Calculated properties

NbTaCN [P3m1, No. 156], V(N)^{0} (next to 6 Nb), supercell size: 32 atoms, reference: pure elements; DFT-PBEsol; ΔEf 1.7 eV
TaSi5C6 [P3m1, No. 156], Si(Ta)^{0}, supercell size: 48 atoms, reference: pure elements; PET-OMAD-S (machine-learned potential); ΔEf -0.4 eV
Ir5Ru3 [Amm2, No. 38], Ru(Ir)^{0} (site 3 of 3), supercell of 32 atoms, under iridium-rich conditions; optB88-vdW (remark: doubtful: it includes the strain energy of another functional's geometry); ΔEf -0.2 eV
diamond cubic silicon, V(Si)^{0}, supercell size: 54 atoms, reference: pure elements; DFT-PBEsol (remark: doubtful: it includes the strain energy of another functional's geometry); ΔEf 3.1 eV; vs observed: Si (Fd-3m): vacancy formation energy 4 eV (high-purity bulk, annealed in hydrogen)
Ga3Al3P5As [P3m1], neutral P vacancy (site 3 of 5), 36-atom cell, from the pure elements; DFT-PBEsol (remark: doubtful); ΔEf 3.9 eV
ZnMn [Pm-3m, No. 221], V(Mn)^{0}, supercell of 32 atoms, under zinc-rich conditions; DFT-PBEsol; ΔEf 0.7 eV
CdPbSSe [R3m, No. 160], O(i)^{0}, supercell size: 28 atoms, reference: pure elements; MACE-MPA-0 (machine-learned potential) (remark: doubtful: it includes the strain energy of another functional's geometry); ΔEf -0.8 eV
PtRh [R-3m, No. 166], Pt(Rh)^{0}, supercell of 32 atoms, under platinum-rich conditions; DFT-PBEsol; ΔEf 0.0 eV
SnSi4Ge5 [Cm, No. 8], V(Si)^{0} (site 2 of 2), supercell size: 30 atoms, reference: pure elements; DFT-PBEsol (remark: doubtful); ΔEf 2.3 eV
AlCoNa2O4 [C2/m, No. 12], V(O)^{0} (next to 2 Al and 1 Co), supercell size: 32 atoms, reference: pure elements; revPBE (remark: doubtful: it includes the strain energy of another functional's geometry); ΔEf 4.9 eV
Ti2HfGeO8 [Pmmm, No. 47], V(Ti)^{0} (site 2 of 2), supercell size: 36 atoms, reference: pure elements; DFT-PBEsol; ΔEf 15.3 eV
Rb4STe [R-3m, No. 166], V(S)^{0}, supercell size: 24 atoms, reference: pure elements; SCAN (remark: doubtful: it includes the strain energy of another functional's geometry); ΔEf 4.1 eV
Al2Ga3InN6 [P3m1, No. 156], In(N)^{0} (site 1 of 6), supercell size: 36 atoms, reference: pure elements; DFT-PBEsol; ΔEf 6.7 eV
GaRhLi2 [F-43m, No. 216], V(Ga)^{0}, supercell size: 32 atoms, reference: pure elements; SCAN (remark: doubtful: it includes the strain energy of another functional's geometry); ΔEf 3.0 eV
TiZr2HfO8 [I-4, No. 82], V(O)^{0} (4-fold site), supercell size: 24 atoms, reference: pure elements; SevenNet-l3i5 (machine-learned potential); ΔEf 5.6 eV
PtMg2Li [Fm-3m, No. 225], V(Mg)^{0}, supercell size: 32 atoms, reference: pure elements; PET-OMAD-S (machine-learned potential); ΔEf 1.2 eV
rock-salt RbF [Fm-3m], neutral F vacancy, 32-atom cell, Rb-rich; DFT-PBE; ΔEf 0.7 eV
MnP-type platinum silicide, Si(Pt)^{0}, supercell of 32 atoms, under platinum-rich conditions; PET-MAD-S 1.6 (machine-learned potential); ΔEf 4.3 eV
Ga2InN3 [P63mc, No. 186], V(Ga)^{0} (site 1 of 2), supercell size: 36 atoms, reference: pure elements; DFT-PBEsol (remark: doubtful: it includes the strain energy of another functional's geometry); ΔEf 6.9 eV
In2GaAlO6 [R3], neutral Ga-on-Al antisite, 40-atom cell, from the pure elements; DFT-PBE; ΔEf 2.9 eV
WSiC2 [P3m1, No. 156], C(W)^{0} (site 2 of 2), supercell size: 32 atoms, reference: pure elements; PET-OMat-S (machine-learned potential); ΔEf 2.1 eV
HfSSe [P3m1, No. 156], S(i)^{0}, supercell size: 27 atoms, reference: pure elements; PBE+D3(BJ); ΔEf 1.5 eV
Ga3InB2P6 [P3m1, No. 156], H(i)^{0}, supercell size: 36 atoms, reference: pure elements; DFT-r2SCAN (remark: doubtful: it includes the strain energy of another functional's geometry); ΔEf 0.3 eV
Zn2CaP2 [P-1, No. 2], V(Zn)^{0}, 30-atom supercell at +1.5% equibiaxial strain parallel to (10-10), pure elements as reservoirs; PET-OMAD-S (machine-learned potential); ΔEf 2.3 eV
GaScMgO4 [R3m, No. 160], V(Sc)^{0}, supercell size: 28 atoms, reference: pure elements; SevenNet-0 (machine-learned potential); ΔEf 12.8 eV
Sn3TiS8 [R-3m, No. 166], Sn(i)^{0}, supercell size: 24 atoms, reference: pure elements; DFT-PBE; ΔEf -0.6 eV
TaSi2C3 [P3m1, No. 156], V(Ta)^{0} (site 1 of 2), supercell size: 48 atoms, reference: pure elements; WC (remark: doubtful: it includes the strain energy of another functional's geometry); ΔEf 4.0 eV
B2 TiRu [Pm-3m], neutral Ti-on-Ru antisite, 32-atom cell, Ru-rich; DFT-r2SCAN; ΔEf 3.9 eV
Nb2LiNaO6 [R3, No. 146], Li(Nb)^{0} (site 1 of 2), supercell size: 40 atoms, reference: pure elements; DFT (LDA); ΔEf 12.6 eV
Bi2Sb2SeSTe4, V(Te)^{0} (site 4 of 4) in a sheet, supercell size: 20 atoms, reference: pure elements; AM05 (remark: doubtful: it includes the strain energy of another functional's geometry); ΔEf 1.3 eV
tetragonal PTO, V(Ti)^{0}, supercell size: 30 atoms, reference: pure elements; DFT-PBE (remark: doubtful: it includes the strain energy of another functional's geometry); ΔEf 11.7 eV
wurtzite beryllium oxide [P63mc, No. 186], O(i)^{0}, in-plane strain: +2.4% biaxial, plane: (0001), cell size: 36 atoms, μ_Be at the Be-rich limit; DFT-PBE; ΔEf 8.7 eV